Simulation summary

According to HSE06 on r2SCAN geometries, a Ga atom (bonded to 4 O; 3.63 Å from the defect) at interstitial H (charge -1; as H on metal; nearest metals Ga at 1.7 Å, Ga at 1.9 Å, Ga at 2.7 Å, Ga at 3.3 Å and Ga at 3.4 Å) in amorphous ternary oxide containing gallium and zinc in a mole ratio of 5 to 1 (remark: such values missed their lab check; a learned potential made the glass; usually not the lowest form at this charge) has a ⁷¹Ga quadrupole coupling C_Q (eQV_zz/h) of -8.8 MHz.
At the HSE06 on r2SCAN geometries level, a Ga atom (neighbours O at 1.82, 1.93 and 1.94 Å; H at 1.54 Å; nearest metal Zn at 3.09 Å; 1.54 Å from the defect) at an O vacancy holding one H (charge +1; as H on metal; the missing O was bonded to 2 Ga and 1 Zn; nearest metals Ga at 1.8 Å, Ga at 2.7 Å, Zn at 3.0 Å, Zn at 3.5 Å and Ga at 3.6 Å) in amorphous ternary oxide containing gallium and zinc in a mole ratio of 1 to 1 (remark: such values missed their lab check; a learned potential made the glass) shows a ⁷¹Ga quadrupole coupling C_Q (eQV_zz/h) of -31.4 MHz and an asymmetry parameter of the nuclear quadrupole interaction of 0.30.
At the HSE06 on r2SCAN geometries level, a Ga atom (bonded to 4 O; 3.58 Å from the defect) (the lower in coupling of 2 such) at an O vacancy (charge +2; the missing O was bonded to 2 Ga and 2 Zn; nearest metals Ga at 2.0 Å, Zn at 2.4 Å, Ga at 2.8 Å, Zn at 2.9 Å and Zn at 3.3 Å) in amorphous phase of In-Ga-Zn-O with 1:4:1 cation stoichiometry (remark: such values missed their lab check; a learned potential made the glass) shows a ⁷¹Ga quadrupole coupling C_Q (eQV_zz/h) of 17.6 MHz.
At the HSE06 on r2SCAN geometries level, a Ga atom (bonded to 4 O; 3.98 Å from the defect) at interstitial H (charge -1; as H on metal; nearest metals Zn at 1.6 Å, Zn at 1.7 Å, Zn at 2.9 Å, Zn at 3.1 Å and Ga at 3.2 Å) in amorphous ternary oxide containing gallium and zinc in a mole ratio of 1 to 2 (remark: such values missed their lab check; a learned potential made the glass; usually not the lowest form at this charge) shows a ⁷¹Ga quadrupole coupling C_Q (eQV_zz/h) of 27.1 MHz.
At the HSE06 on r2SCAN geometries level, a Ga atom (with a share of the trapped electrons; neighbours O at 1.85, 1.88 and 1.98 Å; nearest metal In at 2.88 Å; 1.82 Å from the defect) at an O vacancy (charge 0; the missing O was bonded to 1 In and 2 Ga; nearest metals In at 1.7 Å, Ga at 1.8 Å, Ga at 2.6 Å, Ga at 3.1 Å and In at 3.8 Å) in amorphous In-Ga-Zn oxide (In:Ga:Zn = 3:2:1) (remark: such values missed their lab check; a learned potential made the glass) shows a ⁷¹Ga quadrupole coupling C_Q (eQV_zz/h) of 24.7 MHz and an asymmetry parameter of the nuclear quadrupole interaction of 0.78.
According to LAK on r2SCAN geometries, a Ga atom (bonded to 4 O; 2.63 Å from the defect) at interstitial H (charge +1; as a hydroxyl; nearest metals Ga at 2.4 Å, Ga at 2.5 Å, Ga at 2.5 Å, Ga at 2.6 Å and Ga at 3.0 Å) in Ga2O3 (amorphous) (remark: such values missed their lab check; a learned potential made the glass) has a ⁷¹Ga quadrupole coupling C_Q (eQV_zz/h) of -12.2 MHz.
According to r2SCAN meta-GGA, a Ga atom (bonded to 4 O; 2.51 Å from the defect) at interstitial H (charge +1; as a hydroxyl; nearest metals Ga at 2.4 Å, Ga at 2.5 Å, In at 2.5 Å, Ga at 2.6 Å and In at 2.8 Å) in amorphous ternary oxide containing indium and gallium in a mole ratio of 1 to 2 (remark: such values missed their lab check; a learned potential made the glass) has a ⁷¹Ga quadrupole coupling C_Q (eQV_zz/h) of 13.2 MHz and an asymmetry parameter of the nuclear quadrupole interaction of 0.81.
At the r2SCAN meta-GGA level, a Ga atom (bonded to 4 O; 3.47 Å from the defect) at an O vacancy holding one H (charge +1; as H on metal; the missing O was bonded to 2 Ga and 1 Zn; nearest metals Ga at 1.7 Å, Zn at 2.1 Å, Ga at 2.4 Å, Zn at 3.5 Å and Zn at 3.6 Å) in amorphous In-Ga-Zn oxide (In:Ga:Zn = 1:1:2) (remark: such values missed their lab check; a learned potential made the glass) shows a ⁷¹Ga quadrupole coupling C_Q (eQV_zz/h) of 12.7 MHz and an asymmetry parameter of the nuclear quadrupole interaction of 0.79.
At the LAK on r2SCAN geometries level, a Ga atom (with a share of the trapped electrons; neighbours O at 1.86, 1.91 and 1.91 Å; nearest metal Ga at 2.41 Å; 1.0 Å from the defect) at an O vacancy with one H 2.2 Å away (charge -1; as H on metal; the missing O was bonded to 1 In and 2 Ga; the metals nearest to the vacant site are Ga at 1.0 Å, Ga at 1.8 Å, In at 2.7 Å, In at 3.0 Å and Zn at 3.4 Å) in amorphous phase of In-Ga-Zn-O with 2:1:1 cation stoichiometry (remark: such values missed their lab check; a learned potential made the glass; metals trap two of the electrons, and in HSE06 such forms are almost never as stable as charge +1; the sign means little, as η is near 1) shows a ⁷¹Ga quadrupole coupling C_Q (eQV_zz/h) of -27.8 MHz and an asymmetry parameter of the nuclear quadrupole interaction of 0.96.
According to r2SCAN meta-GGA, a Ga atom (bonded to 4 O; 3.04 Å from the defect) at interstitial H (charge -1; as a hydroxyl; nearest metals Zn at 2.4 Å, Ga at 2.6 Å, In at 2.7 Å, In at 2.8 Å and Ga at 3.0 Å) in amorphous phase of In-Ga-Zn-O with 2:3:1 cation stoichiometry (remark: such values missed their lab check; a learned potential made the glass; it may ionize in a larger cell; metals trap two of the electrons, and in HSE06 such forms are almost never as stable as charge +1) has a ⁷¹Ga quadrupole coupling C_Q (eQV_zz/h) of 24.1 MHz and an asymmetry parameter of the nuclear quadrupole interaction of 0.65.
At the HSE06 on r2SCAN geometries level, a Ga atom (bonded to 4 O; 2.95 Å from the defect) at an O vacancy holding one H (charge +1; as H on metal; the missing O was bonded to 4 Zn; nearest metals Zn at 1.9 Å, Zn at 2.0 Å, Zn at 2.0 Å, Zn at 2.4 Å and Zn at 3.1 Å) in amorphous Ga-Zn oxide (Ga:Zn = 1:5) (remark: such values missed their lab check; a learned potential made the glass) shows a ⁷¹Ga quadrupole coupling C_Q (eQV_zz/h) of 13.0 MHz.
At the r2SCAN with semicore states level, a Ga atom (bonded to 5 O at 1.82 to 2.20 Å) in amorphous phase of In-Ga-Zn-O with 2:1:2 cation stoichiometry (defect-free, quenched sample 7) (remark: such values missed their lab check; a learned potential made the glass; the sign means little, as η is near 1) shows a ⁷¹Ga quadrupole coupling C_Q (eQV_zz/h) of -15.3 MHz.
According to HSE06 on r2SCAN geometries, a Ga atom (bonded to 4 O; 3.47 Å from the defect) at interstitial H (charge +1; as a hydroxyl; nearest metals Ga at 2.5 Å, Ga at 2.5 Å, Ga at 3.3 Å, Zn at 3.4 Å and Ga at 3.5 Å) in amorphous phase of In-Ga-Zn-O with 1:3:2 cation stoichiometry (remark: such values missed their lab check; a learned potential made the glass) has a ⁷¹Ga quadrupole coupling C_Q (eQV_zz/h) of 24.1 MHz.
According to HSE06 on r2SCAN geometries, a Ga atom (bonded to 6 O; 3.96 Å from the defect) at an O vacancy holding one H (charge +1; as H on metal; the missing O was bonded to 2 Ga and 1 Zn; nearest metals Ga at 1.7 Å, Zn at 2.2 Å, Ga at 2.9 Å, Ga at 3.0 Å and Zn at 3.3 Å) in amorphous phase of In-Ga-Zn-O with 1:2:1 cation stoichiometry (remark: such values missed their lab check; a learned potential made the glass; includes a lasting rearrangement of the glass) has a ⁷¹Ga quadrupole coupling C_Q (eQV_zz/h) of 12.5 MHz.
According to r2SCAN meta-GGA, a Ga atom (bonded to 4 O; 3.39 Å from the defect) at an O vacancy holding two H (charge +2; as one H on metal and a hydroxyl; the missing O was bonded to 2 Ga and 1 Zn; nearest metals Ga at 1.8 Å, Ga at 1.9 Å, Zn at 3.2 Å, Ga at 3.4 Å and Ga at 3.5 Å) in amorphous ternary oxide containing gallium and zinc in a mole ratio of 2 to 1 (remark: such values missed their lab check; a learned potential made the glass) has a ⁷¹Ga quadrupole coupling C_Q (eQV_zz/h) of 28.8 MHz and an asymmetry parameter of the nuclear quadrupole interaction of 0.72.
At the LAK on r2SCAN geometries level, a Ga atom (bonded to 6 O at 1.90 to 2.16 Å) in amorphous ternary oxide containing indium and gallium in a mole ratio of 3 to 1 (defect-free, quenched sample 6) (remark: such values missed their lab check; a learned potential made the glass) shows a ⁷¹Ga quadrupole coupling C_Q (eQV_zz/h) of 12.7 MHz.
According to r2SCAN meta-GGA, a Ga atom (neighbours O at 1.86, 1.86 and 1.87 Å; H at 1.55 Å; nearest metal Ga at 3.23 Å; 1.55 Å from the defect) at an O vacancy holding one H (charge +1; as H on metal; the missing O was bonded to 1 In and 2 Ga; nearest metals Ga at 1.7 Å, In at 2.2 Å, Ga at 2.8 Å, Ga at 3.0 Å and Ga at 3.3 Å) in amorphous ternary oxide containing indium and gallium in a mole ratio of 1 to 5 (remark: such values missed their lab check; a learned potential made the glass; includes a lasting rearrangement of the glass; the sign means little, as η is near 1) has a ⁷¹Ga quadrupole coupling C_Q (eQV_zz/h) of -28.1 MHz and an asymmetry parameter of the nuclear quadrupole interaction of 0.94.
At the r2SCAN with semicore states level, a Ga atom (bonded to 5 O at 1.89 to 2.00 Å) in amorphous ternary oxide containing indium and gallium in a mole ratio of 2 to 1 (defect-free, quenched sample 3) (remark: such values missed their lab check; a learned potential made the glass) shows a ⁷¹Ga quadrupole coupling C_Q (eQV_zz/h) of 16.5 MHz.
According to HSE06 on r2SCAN geometries, a Ga atom (bonded to 5 O; 3.55 Å from the defect) at an O vacancy (charge +2; the missing O was bonded to 2 In and 1 Ga; nearest metals In at 1.9 Å, In at 2.3 Å, Ga at 2.6 Å, Ga at 3.1 Å and In at 3.2 Å) in amorphous ternary oxide containing indium and gallium in a mole ratio of 1 to 1 (remark: such values missed their lab check; a learned potential made the glass) has a ⁷¹Ga quadrupole coupling C_Q (eQV_zz/h) of -20.0 MHz.
At the r2SCAN meta-GGA level, a Ga atom (bonded to 4 O; 2.71 Å from the defect) at an O vacancy (charge +2; the missing O was bonded to 2 In and 2 Zn; nearest metals Zn at 2.2 Å, Zn at 2.2 Å, Ga at 2.7 Å, In at 2.8 Å and In at 2.9 Å) in amorphous phase of In-Ga-Zn-O with 1:1:4 cation stoichiometry (remark: such values missed their lab check; a learned potential made the glass) shows a ⁷¹Ga quadrupole coupling C_Q (eQV_zz/h) of 13.8 MHz and an asymmetry parameter of the nuclear quadrupole interaction of 0.59.
At the r2SCAN meta-GGA level, a Ga atom (bonded to 4 O; to 5 O without the defect; 2.75 Å from the defect) at an O vacancy with one H 3.7 Å away (charge -1; as H on metal; the missing O was bonded to 1 In, 1 Ga and 2 Zn; the metals nearest to the vacant site are Ga at 1.2 Å, Ga at 1.7 Å, Ga at 2.8 Å, Zn at 3.0 Å and In at 3.3 Å) in amorphous InGaZnO4 generated with a cooling rate of 3 K/ps (remark: such values missed their lab check; a learned potential made the glass; it may ionize in a larger cell; metals trap two of the electrons, and in HSE06 such forms are almost never as stable as charge +1) shows a ⁷¹Ga quadrupole coupling C_Q (eQV_zz/h) of 14.2 MHz and an asymmetry parameter of the nuclear quadrupole interaction of 0.33.
According to r2SCAN with semicore states, a Ga atom (bonded to 4 O at 1.85 to 1.87 Å) in amorphous phase of In-Ga-Zn-O with 1:3:6 cation stoichiometry (defect-free, quenched sample 8) (remark: such values missed their lab check; a learned potential made the glass; the sign means little, as η is near 1) has a ⁷¹Ga quadrupole coupling C_Q (eQV_zz/h) of -9.9 MHz.